* tetragonal Al5CuMn4 in P4/mmm, No. 123: DFT-PBEsol formation energy per atom -0.24 eV/atom
* monoclinic HgCN2 in P2_1/c, No. 14, under 4 GPa pressure: r2SCAN+rVV10 electron effective mass 0.51 m0
* orthorhombic Fe5Ge in Cmmm, No. 65: DFT-PBEsol (remark: doubtful: it relaxed to a cell whose proportions differ from the given one's by over 8%) formation energy per atom -0.07 eV/atom
* tetragonal IrCr5 in P4/mmm, No. 123: DFT (r2SCAN) (remark: doubtful) unit-cell parameter a 2.962 angstrom, c 9.052 angstrom, calculated density 9.456 g/cm³, ⟨d_NN⟩ 2.558 angstrom, minimum first-shell distance around Ir 2.644 angstrom, distance from Ir to its farthest first-shell neighbor 3.042 angstrom
* monoclinic Al4Ga3InAs8 in C2, No. 5, under 3 GPa pressure: r2SCANh computed min. direct gap 1.850 eV
* AuBr3 in R-3m: DFT (r2SCAN) calculated density 5.951 g/cm³, ⟨d_NN⟩ 2.666 angstrom, unit-cell parameter a 4.127 angstrom, c 24.79 angstrom, average distance from the Au site to its 6 nearest neighbors 2.825 angstrom
* trigonal Sn2PdNi2 in P3m1, No. 156, (0001)-plane biaxial strain: +1.5%: SCAN DOS near E_F (about ±0.2 eV) 0.436 states/eV per atom
* hexagonal PbIn2C in P6_3/mmc, No. 194: DFT-PBEsol volume per atom 20.5 Å^3/atom
* monoclinic C2H6Cd in P2_1/c, No. 14: HSE06+D3 (remark: doubtful) directionally averaged hole effective mass (harmonic mean) 1.417 m0
* Sr3Tl in P4/mmm: PET-OMat-S (machine-learned potential) Voigt–Reuss–Hill shear modulus 9.81 GPa, E_VRH 24.26 GPa, elastic stiffness constant C11 29.87 GPa, elastic stiffness constant C12 9.96 GPa, elastic stiffness constant C13 8.85 GPa, elastic stiffness constant C33 24.03 GPa
* cubic TlRhTaLi in F-43m, No. 216: vdW-DF-C09 bulk modulus B_0 154 GPa
* CuIr7 in Fm-3m, -3% biaxial strain in the (001) plane, other dimensions held: optB88-vdW (remark: doubtful: the average over energy may be far from the value at the Fermi level itself, and can even change the other way) DOS near E_F (about ±0.2 eV) 1.212 states/eV per atom
* orthorhombic Al4B3P7 in Imm2, No. 44: DFT (r2SCAN) directionally averaged hole effective mass (harmonic mean) 0.320 m0, Voigt–Reuss–Hill shear modulus 77.53 GPa, E_VRH 189.2 GPa, polycrystalline Poisson's ratio ν (Hill average) 0.221, estimated Vickers hardness (empirical correlation) 11.71 GPa
* tetragonal Al5W2Ti in P4/mmm, No. 123, under uniaxial strain of -0.5% in the [110] direction: PBEsol+DMFT largest lasting magnetic moment of any d shell in the paramagnetic regime 0.177 Bohr magnetons, maximum equal-time d-shell moment 1.582 Bohr magnetons, quasi-particle mass in units of the bare band mass 1.060
* Pb4STe3 in R-3m, +1.5% biaxial strain in the (0001) plane: PET-MAD-S 1.6 (machine-learned potential) volume per atom 33.2 Å^3/atom
* CsNa2Cl3 in P-3m1: DFT-PBEsol computed energy band gap 4.55 eV
* rhombohedral In4SbAs3Si4S4 in R3m, No. 160: DFT (r2SCAN) formation energy per atom -0.06 eV/atom
* tetragonal AlAuTi2 in I4/mmm, No. 139: DFT (r2SCAN) calculated density 8.213 g/cm³, ⟨d_NN⟩ 2.783 angstrom, unit-cell parameter a 3.935 angstrom, c 8.347 angstrom, average distance from the Ti site to its 12 nearest neighbors 2.840 angstrom
* orthorhombic SiSe2 in Ibam, No. 72, under 4 GPa pressure: DSH absorption edge at α = 10 μm⁻¹ 4.034 eV, power reflection coefficient at 589 nm 19.25 %, n at 589 nm 2.563, imaginary part of the refractive index at 589 nm 0.000, n at 193 nm 3.050, imaginary part of the refractive index at 193 nm 1.637
* trigonal AlGa2BP3Sb in P3m1, No. 156, (0001)-plane biaxial strain: +1.5%: DFT-PBEsol computed energy band gap 0.00 eV
* hexagonal Ni7Mo in P-6m2, No. 187: HISS volume per atom 10.8 Å^3/atom
* monoclinic C5H5ClISb in P2_1/m, No. 11: r2SCAN+D3(BJ)-ATM formation energy per atom 0.08 eV/atom
* cubic SnInNi in F-43m, No. 216: DFT (r2SCAN) calculated density 8.252 g/cm³, ⟨d_NN⟩ 2.673 angstrom, unit-cell parameter a 6.173 angstrom, average distance from the Ni site to its 8 nearest neighbors 2.673 angstrom
* CsRbAs2O5 in P1: DFT (r2SCAN) electron effective mass 1.15 m0